DFT results

Compound, Theory, Precursor complex binding energy [kJ/mol], ΔE‡ for insertion [kJ/mol], net energy change from reactants to products [kJ/mol]
the insertion of SnHCl into H3Si-I, CCSD(T) at the basis limit, 40.26, 44.10, -88.47
insertion GaH + H₃Si–OH → H₃Si–GaH–OH, "ωB97M-V (PySCF, def2-TZVPD)", 24.46, 58.13, -58.98
insertion Al(SiH₃) + H₃Si–NH₂ → H₃Si–Al(SiH₃)–NH₂, "OrbMol (a learned potential, on PBE0 structures)", 41.35, 35.33, -162.45
H₃Si–I bond activation via SiH(NH₂) insertion, CCSD(T) at the basis limit, 10.63, 20.66, -166.75